Calculated properties

InSbTe3 in R3m
functional: r2SCAN+rVV10
exfoliation energy (E_exf): 19.8 meV/Å^2

GeAsSe in Pnna
functional: r2SCAN+D4
exfoliation energy (E_exf): 15.8 meV/Å^2
exfoliation energy without dispersion correction: 5.35 meV/Å^2